Relaxed structures from a DFT study of Cu on Ga's site at the perfect screw dislocation in GaAs (F-43m)

They can include metastable forms and reference structures, such as a clean host or a free molecule. Learned potentials proposed many of the starting structures, and made any amorphous part.

The defect in the dipole's cell (As288CuGa287), relaxed in r2SCAN:
576
Lattice="21.2493 -19.6576 2.0034 20.655 19.6576 -2.0062 0 0 16.0337" pbc="T T T"
Ga 30.108 10.237 -0.969
As 27.777 9.469 -0.752
Ga 13.839 6.887 -0.676
As 13.841 9.339 -0.743
As 25.471 6.181 -0.563
Ga 16.152 10.177 -0.59
Ga 23.123 10.26 -0.563
As 16.146 12.632 -0.55
Ga 25.425 13.559 -0.588
As 18.512 6.123 -0.503
Ga 20.823 6.964 -0.486
As 20.809 9.42 -0.524
As 23.11 12.718 -0.499
Ga 18.453 13.474 -0.462
Ga 18.543 3.671 -0.363
As 18.424 15.928 -0.312
Ga 20.725 16.782 -0.287
Ga 40.717 0.399 0.032
As 20.652 19.232 -0.024
Ga 5.783 0.483 0.112
Ga 30.057 0.566 0.269
Ga 14.125 -2.954 0.378
Ga 28.137 -2.789 0.44
As 5.685 2.922 0.383
Ga 35.972 3.613 0.442
As 33.667 2.747 0.623
Ga 8.001 3.696 0.617
As 11.855 -3.88 0.692
As 8.008 6.162 0.728
As 30.417 -6.928 0.814
Ga 11.812 -6.295 0.773
Ga 31.292 6.961 0.909
As 10.336 9.405 0.974
As 31.294 9.419 0.985
As 9.46 -6.965 1.122
Ga 10.328 6.944 1.057
Ga 32.723 -6.098 1.217
As 32.694 -3.638 1.24
As 28.946 6.26 1.219
Ga 12.668 10.172 1.216
As 12.727 2.783 1.327
Ga 28.963 3.836 1.293
Ga 26.616 10.282 1.296
As 15.018 6.089 1.375
Ga 24.307 6.998 1.449
As 17.322 9.377 1.432
As 24.296 9.455 1.425
As 26.613 12.744 1.369
Ga 14.976 13.447 1.446
Ga 7.034 -2.768 1.53
Ga 15.032 3.632 1.518
As 21.994 6.156 1.526
Ga 17.332 6.921 1.478
Ga 19.634 10.216 1.482
As 19.619 12.671 1.536
Ga 21.928 13.514 1.531
As 4.732 -3.639 1.59
Ga 34.997 -2.944 1.642
As 26.676 2.904 1.571
As 10.71 -0.567 1.658
As 19.716 2.852 1.677
Ga 22.02 3.699 1.662
As 21.888 15.967 1.69
As 34.875 -0.484 1.907
Ga 12.945 0.369 1.914
Ga 26.634 0.433 1.889
As 17.509 -0.451 2.017
As 24.362 -0.396 1.966
Ga 2.275 0.438 2.007
Ga 19.803 0.404 1.961
Ga 37.198 0.372 2.016
As 6.951 -0.333 2.096
As 20 -16.808 2.296
Ga 22.304 -15.954 2.308
As 22.235 -3.688 2.265
Ga 17.58 -2.902 2.267
Ga 24.549 -2.834 2.297
As 22.283 -13.499 2.443
As 19.933 -6.984 2.433
Ga 22.245 -6.14 2.435
As 15.277 -3.749 2.398
As 37.164 2.815 2.394
Ga 4.53 3.731 2.404
Ga 17.626 -12.74 2.493
Ga 24.595 -12.661 2.513
As 17.625 -10.281 2.541
As 24.596 -10.203 2.54
Ga 19.939 -9.441 2.487
Ga 15.284 -6.203 2.536
As 15.311 -13.578 2.595
As 26.921 -6.902 2.592
As 29.304 -3.62 2.6
Ga 10.61 -2.912 2.612
Ga 26.91 -9.357 2.67
As 9.173 3.012 2.719
Ga 32.48 3.649 2.747
Ga 12.969 -9.472 2.76
As 12.973 -7.023 2.773
Ga 29.254 -6.09 2.762
As 32.478 6.113 2.843
Ga 30.052 0.608 2.876
Ga 30.113 10.252 3.042
Ga 9.071 0.607 3.065
As 11.521 6.108 3.131
As 33.922 -7.04 3.205
Ga 8.286 -6.097 3.191
Ga 11.522 3.641 3.225
Ga 31.621 -2.92 3.344
As 30.135 3.012 3.253
Ga 13.841 6.913 3.338
Ga 27.786 7.014 3.277
As 13.831 9.372 3.273
As 27.784 9.47 3.273
As 8.31 -3.627 3.365
As 25.472 6.186 3.446
Ga 16.15 10.186 3.421
Ga 23.119 10.253 3.447
Ga 25.42 13.55 3.415
As 18.505 6.112 3.505
Ga 20.817 6.956 3.521
As 20.805 9.413 3.485
As 16.141 12.642 3.463
As 23.106 12.709 3.509
As 36.226 -3.757 3.601
As 16.22 2.81 3.582
Ga 18.532 3.656 3.647
Ga 25.498 3.729 3.559
Ga 18.449 13.482 3.551
Ga 38.517 -2.905 3.718
Ga 3.534 -2.834 3.655
As 23.194 2.886 3.681
As 18.419 15.937 3.708
Ga 20.718 16.79 3.732
As 27.931 -0.325 3.873
As 38.447 -0.453 3.956
As 3.379 -0.395 3.994
As 20.972 -0.423 3.985
Ga 16.268 0.371 3.961
Ga 23.252 0.435 3.957
Ga 40.739 0.402 4.008
As 20.628 19.239 4.002
As 13.939 -0.482 4.064
Ga 5.647 0.439 4.076
Ga 33.9 0.368 4.056
Ga 21.06 -2.871 4.245
As 23.476 -16.771 4.288
Ga 18.82 -15.999 4.333
As 18.756 -3.724 4.28
As 31.669 -0.574 4.307
Ga 18.769 -6.178 4.433
As 25.714 -3.636 4.373
Ga 14.082 -2.926 4.384
Ga 28.017 -2.759 4.43
As 5.706 2.907 4.393
As 18.8 -13.542 4.475
As 25.76 -13.474 4.524
Ga 21.112 -12.697 4.456
As 21.108 -10.24 4.494
Ga 23.423 -9.399 4.528
As 16.46 -7.018 4.524
As 23.419 -6.94 4.464
Ga 35.98 3.634 4.462
Ga 14.147 -12.757 4.645
Ga 16.461 -9.473 4.562
Ga 25.735 -6.096 4.551
As 33.678 2.786 4.648
Ga 28.074 -12.653 4.693
As 14.149 -10.305 4.713
As 28.078 -10.201 4.697
As 11.746 -3.66 4.677
Ga 7.994 3.832 4.677
As 30.416 -6.965 4.838
Ga 11.76 -6.144 4.773
As 7.986 6.254 4.752
Ga 30.403 -9.419 4.927
Ga 31.285 6.945 4.91
As 10.337 9.411 4.987
As 31.29 9.406 4.988
As 9.451 -6.942 5.139
Ga 10.332 6.954 5.065
Ga 32.769 -6.298 5.201
As 28.964 6.167 5.239
As 32.811 -3.884 5.294
Ga 28.965 3.7 5.348
Ga 12.662 10.18 5.256
Ga 26.604 10.291 5.302
As 12.72 2.733 5.364
As 15.012 6.07 5.381
As 17.32 9.373 5.439
As 24.292 9.448 5.433
As 26.597 12.743 5.38
Ga 7.051 -2.81 5.506
Ga 15.029 3.605 5.536
As 21.99 6.154 5.532
Ga 17.328 6.913 5.487
Ga 24.301 6.99 5.458
Ga 19.634 10.214 5.491
As 19.62 12.673 5.545
Ga 14.973 13.444 5.465
Ga 21.932 13.518 5.539
As 4.734 -3.655 5.593
Ga 35.073 -2.957 5.617
As 26.648 2.925 5.583
Ga 9.036 0.554 5.672
As 19.716 2.848 5.681
Ga 22.02 3.699 5.664
As 21.892 15.973 5.701
As 35.134 -0.505 5.943
Ga 19.787 0.399 5.938
Ga 26.752 0.484 5.852
As 17.504 -0.461 5.963
As 6.826 -0.389 6.027
As 24.446 -0.378 5.976
Ga 37.374 0.375 6.028
Ga 12.851 0.328 6.128
Ga 2.268 0.438 6.054
As 20.003 -16.808 6.299
Ga 22.305 -15.96 6.311
As 22.22 -3.682 6.289
Ga 17.572 -2.908 6.258
Ga 24.523 -2.821 6.322
As 22.285 -13.505 6.449
As 19.933 -6.98 6.448
Ga 22.245 -6.138 6.447
As 15.27 -3.759 6.377
As 37.193 2.812 6.394
Ga 4.526 3.728 6.387
Ga 17.63 -12.733 6.504
Ga 24.596 -12.664 6.522
As 24.59 -10.209 6.548
Ga 19.939 -9.437 6.499
Ga 15.281 -6.212 6.53
As 15.317 -13.565 6.615
As 17.626 -10.275 6.555
As 26.903 -6.929 6.595
As 29.227 -3.65 6.572
Ga 12.963 -9.479 6.734
Ga 26.908 -9.386 6.672
As 12.962 -7.024 6.719
As 9.167 2.867 6.65
Ga 29.223 -6.108 6.765
Ga 10.609 -3.014 6.825
Ga 32.436 3.642 6.785
As 31.648 -0.588 6.905
As 32.461 6.108 6.854
Ga 30.108 10.237 7.048
As 10.695 -0.589 7.08
As 11.506 6.097 7.134
Ga 8.266 -6.105 7.212
Ga 31.559 -3.011 7.17
Ga 11.478 3.635 7.201
As 33.908 -7.027 7.276
As 30.126 2.872 7.331
Ga 13.837 6.885 7.343
Ga 27.776 7.022 7.251
As 13.837 9.34 7.277
As 27.777 9.469 7.264
As 8.269 -3.649 7.404
Ga 16.149 10.175 7.432
Ga 25.426 13.558 7.43
As 18.513 6.12 7.514
As 25.47 6.182 7.453
Ga 20.824 6.96 7.531
As 20.81 9.417 7.493
Ga 23.124 10.258 7.454
As 16.138 12.631 7.474
As 23.11 12.716 7.518
As 36.205 -3.762 7.634
As 16.245 2.813 7.598
Ga 25.489 3.726 7.597
Ga 18.447 13.474 7.562
Ga 38.501 -2.909 7.741
Ga 3.545 -2.827 7.662
As 23.182 2.888 7.689
Ga 18.545 3.667 7.654
As 18.4 15.927 7.727
Ga 20.71 16.782 7.745
Ga 33.799 0.324 7.867
Ga 23.235 0.437 7.932
As 38.442 -0.461 8.031
As 3.475 -0.383 8.009
As 20.939 -0.419 7.982
As 27.789 -0.386 7.952
Ga 16.432 0.377 7.966
Ga 40.722 0.4 8.05
As 20.647 19.231 7.998
As 14.189 -0.505 8.052
Ga 5.781 0.481 8.13
As 23.469 -16.769 8.301
Ga 18.834 -15.99 8.341
As 18.73 -3.72 8.289
Ga 21.032 -2.868 8.254
Ga 29.998 0.557 8.318
Ga 18.756 -6.176 8.441
As 25.701 -3.658 8.382
Ga 14.128 -2.955 8.394
As 5.683 2.92 8.4
As 18.808 -13.537 8.482
As 25.762 -13.474 8.535
Ga 21.117 -12.698 8.462
As 21.109 -10.243 8.501
Ga 23.421 -9.404 8.537
As 16.443 -7.013 8.534
As 23.413 -6.949 8.474
Ga 28.013 -2.808 8.47
Ga 35.976 3.607 8.453
Ga 16.449 -9.471 8.572
Ga 25.727 -6.111 8.559
As 33.67 2.734 8.626
Ga 8 3.691 8.634
Ga 14.131 -12.746 8.657
Ga 28.069 -12.634 8.738
As 14.127 -10.282 8.722
As 28.075 -10.185 8.723
As 11.856 -3.88 8.708
As 8.005 6.156 8.745
As 30.399 -6.949 8.842
Ga 11.813 -6.295 8.79
Ga 30.407 -9.413 8.941
Ga 31.29 6.957 8.925
As 10.33 9.39 8.993
As 31.293 9.416 9.002
As 9.46 -6.965 9.139
Ga 10.326 6.931 9.075
Ga 32.702 -6.143 9.219
As 28.943 6.257 9.234
Ga 12.655 10.168 9.235
As 32.678 -3.662 9.324
As 12.727 2.782 9.344
Ga 28.957 3.834 9.305
Ga 26.617 10.282 9.312
As 15.017 6.087 9.392
As 17.322 9.374 9.449
As 24.297 9.454 9.441
As 26.615 12.743 9.385
Ga 7.035 -2.768 9.548
Ga 15.032 3.629 9.536
As 21.995 6.154 9.543
Ga 17.332 6.918 9.495
Ga 24.307 6.997 9.467
Ga 19.635 10.213 9.499
Ga 14.958 13.446 9.468
Ga 21.928 13.511 9.548
As 4.732 -3.64 9.609
Ga 35.006 -2.927 9.623
As 26.668 2.907 9.59
As 19.618 12.668 9.554
As 10.71 -0.567 9.674
As 19.716 2.849 9.695
Ga 22.02 3.698 9.68
As 21.885 15.963 9.71
As 34.875 -0.483 9.937
Ga 12.946 0.367 9.931
Ga 26.613 0.437 9.905
As 17.509 -0.453 10.035
As 24.344 -0.396 9.988
Ga 2.272 0.435 10.028
Ga 19.803 0.402 9.981
Ga 37.199 0.372 10.032
As 6.951 -0.334 10.114
As 20.003 -16.807 10.313
Ga 22.305 -15.955 10.325
As 22.202 -3.692 10.292
Ga 17.578 -2.904 10.286
Ga 24.504 -2.837 10.322
As 15.276 -3.751 10.416
As 37.162 2.814 10.411
Ga 4.527 3.726 10.422
As 22.282 -13.501 10.459
Ga 17.624 -12.745 10.509
Ga 24.593 -12.664 10.53
Ga 19.934 -9.446 10.504
As 19.925 -6.989 10.452
Ga 22.234 -6.145 10.451
As 15.309 -13.584 10.611
As 17.62 -10.285 10.558
As 24.592 -10.206 10.556
As 26.911 -6.907 10.608
Ga 15.284 -6.204 10.553
As 29.26 -3.619 10.594
Ga 10.612 -2.912 10.628
Ga 26.905 -9.363 10.687
As 9.173 3.01 10.736
Ga 12.968 -9.474 10.777
As 12.972 -7.024 10.79
Ga 29.241 -6.09 10.788
Ga 32.478 3.636 10.766
Ga 30.037 0.603 10.92
As 32.478 6.104 10.856
Ga 9.072 0.606 11.083
Ga 30.114 10.252 11.058
As 33.901 -7.037 11.221
Ga 8.288 -6.097 11.208
Ga 11.522 3.638 11.244
As 11.521 6.104 11.15
As 30.129 3.01 11.264
Ga 27.785 7.014 11.293
As 13.827 9.374 11.288
As 27.785 9.469 11.289
As 8.313 -3.627 11.381
Ga 31.545 -2.894 11.4
Ga 13.839 6.914 11.353
Ga 16.147 10.186 11.435
Ga 25.423 13.549 11.43
As 18.506 6.11 11.522
As 25.471 6.188 11.465
Ga 20.818 6.955 11.537
As 20.807 9.411 11.5
Ga 23.121 10.251 11.462
As 16.134 12.641 11.478
As 23.109 12.707 11.523
As 36.138 -3.761 11.639
As 16.221 2.808 11.599
Ga 25.497 3.733 11.579
Ga 18.444 13.479 11.565
Ga 3.533 -2.835 11.673
As 23.193 2.888 11.702
Ga 18.532 3.655 11.664
As 18.401 15.934 11.722
Ga 20.708 16.789 11.746
Ga 38.463 -2.906 11.755
As 27.913 -0.342 11.879
As 38.428 -0.455 11.982
As 3.379 -0.396 12.013
As 20.97 -0.422 12.009
Ga 16.268 0.37 11.979
Ga 23.249 0.439 11.979
Ga 40.729 0.397 12.03
As 20.624 19.237 12.019
As 13.939 -0.483 12.082
Ga 5.647 0.438 12.094
Ga 33.865 0.357 12.088
As 23.473 -16.775 12.306
Ga 18.819 -16.001 12.349
As 18.749 -3.725 12.304
Ga 21.051 -2.871 12.272
As 25.699 -3.643 12.383
Ga 14.082 -2.926 12.402
As 31.636 -0.557 12.372
As 5.705 2.905 12.41
As 18.799 -13.544 12.492
As 25.756 -13.479 12.541
Ga 21.111 -12.7 12.473
As 21.106 -10.242 12.511
Ga 23.421 -9.402 12.544
As 16.458 -7.02 12.542
As 23.412 -6.944 12.48
Ga 18.767 -6.179 12.451
Ga 28.01 -2.781 12.459
Ga 35.975 3.632 12.479
Ga 16.46 -9.475 12.58
Ga 25.727 -6.099 12.566
Ga 14.146 -12.761 12.661
Ga 28.069 -12.663 12.711
As 14.148 -10.308 12.73
As 28.069 -10.213 12.713
As 11.746 -3.66 12.694
As 33.675 2.783 12.67
Ga 7.994 3.831 12.695
Ga 11.761 -6.145 12.79
As 7.985 6.252 12.769
Ga 30.394 -9.44 12.945
As 30.4 -6.993 12.85
Ga 31.287 6.944 12.926
As 10.336 9.409 13.005
As 31.29 9.405 13.004
Ga 10.331 6.953 13.084
As 9.452 -6.942 13.155
Ga 32.74 -6.295 13.226
As 28.966 6.168 13.254
Ga 12.661 10.186 13.273
Ga 26.604 10.291 13.319
As 32.661 -3.899 13.359
As 12.72 2.733 13.383
Ga 28.967 3.701 13.364
As 15.012 6.07 13.395
As 26.598 12.742 13.397
Ga 7.055 -2.81 13.521
Ga 17.327 6.914 13.502
Ga 24.301 6.992 13.477
As 17.321 9.372 13.451
As 24.292 9.449 13.451
Ga 19.635 10.214 13.504
Ga 14.963 13.444 13.481
As 4.739 -3.656 13.607
As 26.652 2.922 13.599
Ga 15.029 3.606 13.551
As 21.989 6.156 13.551
As 19.623 12.672 13.556
Ga 21.935 13.517 13.551
Ga 34.963 -2.955 13.688
Ga 9.036 0.554 13.69
As 19.715 2.85 13.7
Ga 22.019 3.702 13.683
As 21.899 15.973 13.707
Ga 26.767 0.48 13.869
As 17.504 -0.46 13.983
As 35.095 -0.508 13.98
As 6.827 -0.39 14.044
As 24.457 -0.378 13.995
Ga 19.786 0.401 13.957
Ga 12.851 0.328 14.146
Ga 2.267 0.437 14.071
Ga 37.347 0.37 14.053
As 19.998 -16.812 14.318
Ga 22.302 -15.963 14.329
As 22.233 -3.679 14.31
Ga 17.569 -2.908 14.28
Ga 24.544 -2.821 14.344
As 15.269 -3.759 14.397
As 37.182 2.809 14.415
Ga 4.526 3.729 14.404
As 22.284 -13.507 14.466
Ga 17.629 -12.734 14.521
Ga 24.596 -12.665 14.54
Ga 19.941 -9.436 14.516
As 19.936 -6.979 14.466
Ga 15.281 -6.212 14.548
Ga 22.249 -6.134 14.465
As 29.321 -3.639 14.513
As 15.316 -13.566 14.632
As 17.627 -10.275 14.572
As 24.591 -10.209 14.564
As 26.905 -6.928 14.605
Ga 26.912 -9.386 14.689
As 12.962 -7.024 14.737
As 9.168 2.867 14.668
Ga 12.963 -9.479 14.751
Ga 29.228 -6.082 14.771
Ga 10.609 -3.014 14.842
Ga 32.441 3.653 14.809
As 32.465 6.117 14.871
As 31.646 -0.726 14.976
As 10.695 -0.589 15.098
Ga 8.267 -6.106 15.229
Ga 11.478 3.638 15.219
As 11.507 6.099 15.153
As 33.898 -7.024 15.296
Cu 31.534 -3.059 15.268
As 30.134 2.887 15.348
Ga 27.778 7.021 15.268
As 8.269 -3.649 15.421
As 16.244 2.815 15.615
Ga 25.493 3.725 15.613
As 36.179 -3.764 15.656
Ga 3.55 -2.827 15.672
As 23.185 2.889 15.706
Ga 38.484 -2.91 15.755
Ga 33.729 0.331 15.897
Ga 23.242 0.438 15.947
As 38.433 -0.463 16.047
As 3.478 -0.383 16.024
As 20.945 -0.417 16
As 27.833 -0.375 15.968
Ga 16.43 0.38 15.982
As 14.188 -0.504 16.069
As 23.468 -16.769 16.318
As 18.737 -3.717 16.308
Ga 21.042 -2.865 16.273
Ga 18.827 -15.993 16.359
As 25.78 -3.648 16.382
As 18.807 -13.538 16.499
Ga 21.117 -12.697 16.479
As 21.113 -10.24 16.518
As 23.426 -6.942 16.489
Ga 18.76 -6.172 16.458
As 25.763 -13.472 16.553
Ga 16.451 -9.468 16.589
Ga 23.428 -9.399 16.554
As 16.447 -7.011 16.551
Ga 25.746 -6.1 16.575
Ga 14.135 -12.741 16.674
As 14.129 -10.278 16.739
As 28.08 -10.18 16.74
Ga 28.072 -12.629 16.755
Ga 30.411 -9.391 16.955
